{"compound": "Bi4S2TeSeCl4", "space_group": "Cm", "method": "rev-vdW-DF2", "average volume per atom [Å3/atom]": 30}
{"compound": "Zr-Ti-V-Mo compound Zr₄Ti₇VMo₄", "space_group": "No. 12", "system": "pair in the far arrangement", "method": "r²SCAN+D3(BJ)-ATM+SOC", "remark": "doubtful: it includes the strain energy of another functional's geometry", "pair interaction energy E_int (negative values indicate attraction) [eV]": -0.037}
{"compound": "rubidium cadmium oxide Rb₂CdO₂", "space_group": "No. 60", "system": "(010) slab, film 9.5 angstroms in thickness", "method": "TASK", "conduction band minimum below the vacuum level [eV]": 0.4}
{"compound": "barium palladium aluminum boride Ba₂Pd₆AlB", "space_group": "No. 12", "system": "neutral V_Pd, 30-atom host supercell", "method": "r²SCAN+rVV10", "density of states within about 0.4 eV of the Fermi energy [states/eV per atom]": 0.384}